{"compound": "D03 Cu3Al", "system": "Ti_{Al} center, substituted fraction x = 1/8", "method": "r2SCAN", "density of states within about 0.4 eV of the Fermi level [states/eV per atom]": 0.368}
{"compound": "RhNi3", "space_group": "#139", "system": "(100)-oriented surface, d_slab = 5.3 Å", "method": "HSE06", "remark": "doubtful: the cells may be in different spin or electronic states, so their differences needn't come from the stated change", "net moment [μB per atom]": 1.0}